Calculations on thermal ALD of Al3Ta on Al-terminated Al3Ta(110) from Ta(N(CH3)2)5, then Al(N(CH3)2)3, then H2 (doses: 10 Pa for 2 s then 100 Pa for 10 s then 100 Pa for 10 s, with 5 s purges) with a mean-field microkinetic model on rev-vdW-DF2 (worse than guessing on published processes) (remark: this model missed its lab check; the model has no sink for the precursor's carbon, so any that stays limits growth; the cycles deposit an excess of the co-reactant's metal, with solid AlN favoured; the co-reactant alone keeps depositing its own metal) yield a net growth per cycle (GPC) of Al at 300 °C of 2.9 atoms/nm² and a net growth per cycle (GPC) of Ta at 300 °C of 0.00 atoms/nm².
With rev-vdW-DF2, we obtain for SiH2(NMe2)2 adsorbed on bare cubic TaN(100), distorted (molecular adsorption, coverage 0.65 nm⁻²) (remark: the thin slab distorts; the surface is metastable, as it has a lower form) a d_min(Si_ads-N_surf) of 1.75 angstrom.
With RPBE//r2SCAN+rVV10, we obtain for the reaction SiH3(nBu) → C4H11Si* + H* (by C-H scission; SiH3(nBu) = butylsilane) on clean (110) facet of W (A = 1.13 nm² per cell) (remark: r2SCAN+rVV10 missed its lab check on barriers; a lower path may exist) an activation barrier from the adsorbed state of 1.13 eV and a transition-state energy referenced to the reactants at infinite separation of -0.76 eV.
Calculations on the gas-phase dissociation Ti(MeCp)I3 → Ti(MeCp)I2 + I with ωB97M-V//ωB97X-D3(BJ) (remark: not checked against measurements; far from the other functionals) yield a dissociation energy at 0 K of 1.91 eV.
Calculations on MoO2Cl2 adsorbed on a full inhibitor layer of bis(dimethylamino)dimethylsilane (bound by SiMe2(NMe2)2 → SiC6H17N2* + ½ H2; 1.9 per nm²) on bare Ru(0001) (1.57 nm² cell) with transition-state theory on rev-vdW-DF2//r2SCAN+rVV10 (remark: not checked against measurements; it binds more strongly between the inhibitors; the adsorbed precursor is ionized, so this holds only at about one per cell; with estimated vibrations) yield an Arrhenius parameter E_a of molecular desorption at 400 °C of 0.69 eV, a decadic logarithm of the molecular desorption rate constant in s⁻¹ at 250 °C of 9.8, a decadic logarithm of the molecular desorption rate constant in s⁻¹ at 400 °C of 11.3 and a decadic logarithm of the molecular desorption rate constant in s⁻¹ at 550 °C of 12.2.
With r2SCAN on HSE06 geometries, we obtain for a vacancy of Ga next to interstitial F in wurtzite GaN [P63mc] (charge -1, spin 1/2, about C1 symmetry, nucleus: N with 4 Ga at 1.94 to 1.96 Å, 2.92 Å from the atom with the most spin) a ¹⁴N quadrupole coupling constant e²qQ/h of -0.12 MHz and a N↑ − N↓ in the atom's Voronoi cell of 0.039 electrons.
With scalar-relativistic CCSD(T), we obtain for the Li–Lu pair (neutral atoms, isolated) (collision: head-on, energy: CM frame, electronic state: lowest found) (remark: not checked against measurements) a classical turning point at 1 eV of 1.960 angstrom, a classical turning point at 3 eV of 1.648 angstrom, a classical turning point at 10 eV of 1.299 angstrom, a classical turning point at 30 eV of 1.022 angstrom, a classical turning point at 100 eV of 0.739 angstrom and a classical turning point at 300 eV of 0.526 angstrom.
With HSE, we obtain for the vacancy-N pair (V_Al–N_O) in theta-Al₂O₃ (ground-state configuration in each charge state) (remark: the supercell may bias an open shell's anisotropy; not checked against measurements) a (+1/0) charge transition level above the VBM at -1.5% hydrostatic volume change of 2.465 eV, a (+1/0) charge transition level above the VBM at +1.5% hydrostatic volume change of 2.435 eV, a Fermi level above E_V at which the stable charge state changes between +1 and 0, with -2% biaxial strain in the (001) plane of 2.441 eV, a Fermi level above E_V at which the stable charge state changes between +1 and 0, with +2% biaxial strain in the (001) plane of 2.449 eV, a (+1/0) charge transition level above the VBM at -1% strain under uniaxial stress along [100] of 2.445 eV and a (+1/0) charge transition level above the VBM at +1% strain under uniaxial stress along [100] of 2.453 eV.
With r²SCAN, we obtain for an O atom (bonded to 2 In, 1 Ga and 1 Zn; 3.73 Å from the defect) (the lower in coupling of 2 such) at interstitial H (charge +1; as a hydroxyl; nearest metals Zn at 2.3 Å, Zn at 2.4 Å, In at 2.5 Å, Ga at 2.7 Å and Ga at 3.4 Å) in amorphous InGaZnO4 of low density (5.53 g/cm³) (remark: such values missed their lab check; a learned potential made the glass) a ¹⁷O quadrupole coupling constant (C_Q) of 2.77 MHz and a quadrupole asymmetry parameter η of 0.36.
Calculations on an H atom (neighbours In at 1.82 Å (which has 4 O), In at 1.98 Å (4 O); nearest O at 2.58 and 2.65 Å) at an O vacancy holding one H (charge -1; as H on metal; the missing O was bonded to 3 In; nearest metals In at 2.1 Å, In at 2.2 Å, In at 2.3 Å, In at 2.6 Å and In at 3.6 Å) in amorphous In-Ga-Zn-O (In:Ga:Zn = 10:1:1) with HSE06 on r2SCAN geometries (remark: such values missed their lab check, which had only other elements; a learned potential made the glass; it may ionize in a larger cell; metals trap two of the electrons, and in HSE06 such forms are almost never as stable as charge +1) yield a C_Q (e²qQ/h) of ²H of 0.050 MHz and a quadrupole asymmetry parameter η of 0.56.
With harmonic transition-state theory on optB88-vdW//rev-vdW-DF2, we obtain for Ni–CH₂CHCH bond cleavage in adsorbed Ni(CH₂CHCH), giving Ni* + CH₂CHCH*, on Ni/Si-terminated NiSi(111) (remark: the same calculation in rev-vdW-DF2 missed its lab check on barriers; the saddle has no imaginary mode on a rigid slab) a log10(k_f/s⁻¹) at 200 °C of 4.9, a log10(k_f/s⁻¹) at 300 °C of 6.3, a log10(k_f/s⁻¹) at 400 °C of 7.3 and a log10 k_b (s⁻¹ per site, unit coverages) at 300 °C of 6.0.
Calculations on Cu substituting for Ga in GaP with r²SCAN (remark: the spin is unsure) yield an unpaired-spin count for q = -1 of 1, an unpaired-spin count for q = -2 of 0.0 and a local magnetic moment on the Cu atom in charge state -1, within its PAW sphere of 0.20 μB.
With rev-vdW-DF2 with spin-orbit coupling, we obtain for a 5-layer stack of BN in Ab Ca Ab Ba Ab stacking (sites lettered from the bottom, anions in capitals) (remark: not checked against measurements) a conduction band minimum at M relative to the top vacuum level of -1.798 eV, a contribution of layer 1 from the bottom to the conduction band minimum of 2 %, a contribution of layer 2 from the bottom to the conduction band minimum of 11 %, a contribution of layer 3 from the bottom to the conduction band minimum of 32 %, a contribution of layer 4 from the bottom to the conduction band minimum of 42 % and a contribution of layer 5 from the bottom to the conduction band minimum of 13 %.
Calculations on Ni_3 on clean Ti-terminated TiN(111) (most stable cluster geometry obtained, surface reaction not included) with GGA-PBEsol (remark: the same calculation in r2SCAN+rVV10 missed its lab check; the program warned about an electronic state; the slab's magnetism may be an artefact) yield an energy gain per atom on clustering of isolated adatoms (positive if clustering is favourable) of 0.24 eV, an energy required to detach a single atom from the cluster onto the bare surface as an isolated adatom of 0.48 eV, an E_f/atom, referenced to the bulk metal of 0.02 eV and an E_b/n relative to isolated gas-phase atoms (positive = bound) of 5.43 eV.
With r2SCAN+rVV10, we obtain for the etch step (*Si)SiCl3 + H(g) → *Si• + SiHCl3(g) (H• breaking the last Si-Si back bond; once the site has reacted with 2 Cl2) on Si₀.₅Ge₀.₅(100)-(2×1), with one Cl on each dimer atom (surface area of 1.22 nm² per cell) (remark: includes the strain of a crowded layer; one random arrangement of the alloy; other bonds change too) a ZPVE correction to ΔE_rxn (separated products relative to separated reactants) of 0.21 eV.
With HSE06 (relaxed in HSE06), we obtain for hydrogen interstitial defect in a-In-Ga-O, In/Ga = 1/2 (mean of the samples) (remark: a learned potential made the glass; not checked against measurements; the RPA puts such levels lower in energy) a level depth E_C − ε(+1/-1) with each charge at its own most stable site (charge -1 limited to the hydride form) of -0.69 eV and a defect level +1/-1 below E_C (positive = below the CBM), with each charge state at its minimum-energy site of -0.40 eV.